Calculated properties

monoclinic B₆N₅P (space group Cm) was studied in SevenNet-l3i5 (machine-learned potential), where its enthalpy of formation equals -0.8 eV per atom. Within GGA-PBE, orthorhombic K₂AgTaS₄ (space group Fddd) is found to have a calculated E_gap of 2.5 eV. TiN was studied in r²SCAN (remark: without LO-TO splitting), where its top zone-centre optical mode equals 520 cm-1. trigonal AgInPCl (space group P3m1) (+1.5% (101̄0) biaxial strain) was studied in revPBE, where its lowest zone-center optical phonon frequency (negative if imaginary) equals 27.03 cm-1.